Q: What does r2SCAN give for GaCoY2 in P21/m?
A: The mean Bader charge (Y) is 1.47 e, the mean Bader charge (Co) is -1.54 e and the mean Bader charge (Ga) is -1.41 e.

Q: What does r2SCAN+rVV10 give for C16H20N4O4 in P-1?
A: The energy above hull is 172 meV/atom, the cohesive energy is 4.82 eV/atom and the density is 1.39 g/cm³.

Task: estimate the HSE06 result for CaMoSbO6 in C2/c.
Answer: sizes of the largest moments within atomic spheres (Mo) 0.51 μB

Q: What does r2SCAN+rVV10 give for Bi4Zn3Ca2 in Cmce?
A: The interband ε2 (3 eV) is 19 and the interband ε2 (5 eV) is 6.3.